Crystal; Symmetry; System; Method; out-of-plane strain normal to (0001) [%]
MgCdZn4O6; P3; (0001)-plane biaxial strain: +3%; DFT-HSE06; -3.401
Cd6ZnS2Se5; R3m; (0001)-plane biaxial strain: -3.6%; DFT-r2SCAN; 3.104
In4NPSb2; R3m; (0001)-plane biaxial strain: -1.5%; DFT-r2SCAN; 0.992
La2PdAs2; P6_3/mmc; (0001)-plane biaxial strain: +2%; DFT-r2SCAN; -1.699
LaSeF; P6_3/mmc; (0001)-plane biaxial strain: +2%; DFT-PBEsol; -1.660
W2S3Se; R3m; -2.4% biaxial strain in the (0001) plane; r2SCAN+D3(BJ); 1.257
As2S2Se; R3m; (0001)-plane biaxial strain: -0.5%; HSE06+D3; 0.412
Ag4Co3IrTe8; R-3m; (0001)-plane biaxial strain: -2%; DFT-r2SCAN; 0.933
Li2HCl; R-3m; +1% biaxial strain in the (0001) plane; DFT-PBEsol; -0.396
Pb3CdTe4; R-3m; (0001)-plane biaxial strain: -2.4%; DFT-HSE06; 2.510
SrCuO6I; P-31c; (0001)-plane biaxial strain: -3%; DFT-r2SCAN; 2.925
Ti3Si4C7; R3m; +0.8% biaxial strain in the (0001) plane; DFT-r2SCAN; -0.350